Simulation summary

crystal; symmetry; case; functional; remark; result
gas-phase reaction Ru(C2H5)Cp(CO)2 + SiH(OSiH3)3 → Ru(Si(OSiH3)3)Cp(CO)2 + C2H6; -; "second reactant: a molecular model of a hydride; surface modeled: silica"; ωB97X-D3(BJ); -; "entropy of reaction at 298 K and 1 bar -34.7 J/(mol K); ΔZPE of reaction 3.6 kJ mol⁻¹"
gaseous Ti(C12H20N)(C7H7) (C12H20N has SMILES CC(C)(C)c1ccc(C(C)(C)C)[n-]1, C7H7 has SMILES C1=CC=C[CH-]C=C1); -; from the crystal with space group P21/c, 4 formula units per primitive cell, hypothetical packing copied from the Zr analogue; r²SCAN on geometries relaxed in each spin; -; energy of the S = 1 state relative to the S = 0 state 99 kJ/mol
initially unpassivated ruthenium (0001) surface with fluorine adsorbed to an areal density of 1.3 atoms/nm²; -; reaction 1/2 F2(g) → F(surface), surface area of 0.76 nm² per cell; rev-vdW-DF2//r²SCAN+rVV10; r2SCAN+rVV10 missed its lab check; average reaction energy from zero to this coverage -3.10 eV
Si44N62H26 model of a-SiN:H with 20% hydrogen content; -; one He atom, at the migration bottleneck of one model cell, inside a ring containing 8 Si and 8 N, centre 1.79 Å from the nearest atom of the guest-free glass, minimum guest–host distance 1.99 Å (He–H); r²SCAN+rVV10; "not checked against measurements; the glass is a bond-switching model"; "activation energy for permeation, from the gas phase to the top of the easiest path through the glass 0.69 eV; diffusion barrier (highest point on the lowest-barrier path through the glass, relative to the lowest-energy site) 0.63 eV; ZPE correction to the permeation barrier 0.06 eV"
CH3NHCH2CH2* dissociation to CH3NHCH2CH* + H* at the (111) surface of nickel; -; -; r²SCAN+rVV10//rev-vdW-DF2; not checked against measurements; energy of reaction with all species adsorbed separately -0.21 eV
amorphous Ga2O3; -; "Ga atom (bonded to 4 O; 3.14 Å from the defect) at an O vacancy (charge 0; the missing O was bonded to 3 Ga; nearest metals Ga at 1.5 Å, Ga at 1.7 Å, Ga at 2.0 Å, Ga at 2.8 Å and Ga at 3.1 Å)"; r²SCAN; "not checked against measurements; a learned potential made the glass; with the core hole its sign may differ"; "initial-state ΔBE(Ga 1s) vs. the Ga mean in the defect-free film 0.41 eV; ΔEB(Ga 1s, initial state) with respect to the same site in the defect-free cell -0.05 eV"
bare C54-phase TiSi2(001); -; acetic acid adsorbed, A = 1.57 nm² per cell; transition-state theory on rev-vdW-DF2//r²SCAN+rVV10; "not checked against measurements; includes a rearrangement of the surface; the slab has a lower form"; "activation energy for molecular desorption from the Arrhenius equation at 250 °C 2.00 eV; lg(k_des/s⁻¹), molecular desorption, T = 150 °C -4.1; lg(k_des/s⁻¹), molecular desorption, T = 250 °C 0.5; lg(k_des/s⁻¹), molecular desorption, T = 350 °C 3.6; lg(k_des/s⁻¹), molecular desorption, T = 450 °C 5.8"
SF6 adsorbed on dried amorphous SiO2, with strained, exposed Si and 1.4 free OH per nm²; -; coverage 0.69 per nm², intact; r²SCAN+rVV10; "one small patch, and a learned potential made the glass; the surface is metastable, as it has a lower form"; "minimum non-bonding separation of adsorbate F from surface Si 3.24 Å; largest change in S-F bond length on adsorption 0.008 Å"
SiCl3N(CH3)2* → N(CH3)2* + SiCl3* on Si-terminated Mo5Si3(110); -; -; rev-vdW-DF2; not checked against measurements; energy of reaction with all species adsorbed separately -1.32 eV
monoclinic (P21/c) Hf0.5Zr0.5O2 with Y on 12.5% of the cation sites, Ti on 6.25% of the cation sites and compensating vacancies on 3.12% of the O sites; -; stress-free, one quasi-random Hf13Zr13Y4Ti2O62 cell; r²SCAN+rVV10; -; "effective coordination number of yttrium 6.4; average bond length of Y 2.249 Å; effective coordination number of hafnium 6.5; average bond length of Hf 2.120 Å; effective coordination number of zirconium 6.6; average bond length of Zr 2.142 Å"
tricarbonyl(2,3-dimethylbutadiene)ruthenium adsorbed on β-Si3N4(0001) with 6.0 F and 6.0 NH per nm²; -; coverage 0.67 per nm², intact; RPBE-D3//r²SCAN+rVV10; not checked against measurements; adsorption energy (negative if bound) -0.54 eV
sphalerite-structure Al0.75Sc0.25N:In (16.7 at.% of cations); -; no applied stress, one SQS realization with cell contents Al28Sc12In8N48; GGA-PBEsol; not checked against measurements; ΔE vs. wurtzite (B4) 73.2 meV per formula unit
Al-terminated C15 Al2Ca(111) with a flat, clean surface; -; cut leaving the top layer 1.73 Å over a (Ca) layer, smallest surface repeat unit; r²SCAN; -; top interlayer relaxation Δd12 (negative = contraction) -10.6 %
the reaction Si2H6* → 2 SiH3* on Sc/Si-terminated ScSi(010) (axes c < a < b); -; -; harmonic transition-state theory on rev-vdW-DF2; "this method missed its lab check on barriers; the barrier may be too low, as DFT didn't follow the whole path; an earlier saddle may be higher; the saddle is mainly another motion than the bond's breaking"; "decadic logarithm of the forward rate coefficient in s⁻¹ at 200 °C 8.1; decadic logarithm of the forward rate coefficient in s⁻¹ at 300 °C 9.0; decadic logarithm of the forward rate coefficient in s⁻¹ at 400 °C 9.7; log10 kb (s⁻¹ per site, unit coverages) at 300 °C 6.1; base-10 logarithm of the reactive sticking coefficient at 300 °C 0.0"
bulk crystalline HfF4; C2/c; etch reaction HfF4(s) + 3 CH3COOH(g) → HfF(CH3COO)3(g) + 3 HF(g); r²SCAN+rVV10; -; overall reaction energy per atom removed 2.82 eV
gaseous TiHF2; -; name: difluorohydridotitanium; binary-encounter-Bethe (BEB) theory on Hartree-Fock orbitals with an ωB97M-V threshold; "not checked against measurements; Hartree-Fock's electronic state may differ from DFT's"; "total EI cross section (10 eV) 0.0411 Å²; total EI cross section (12 eV) 0.202 Å²; total EI cross section (15 eV) 0.590 Å²; total EI cross section (20 eV) 1.43 Å²; total EI cross section (30 eV) 3.10 Å²; total EI cross section (50 eV) 4.63 Å²"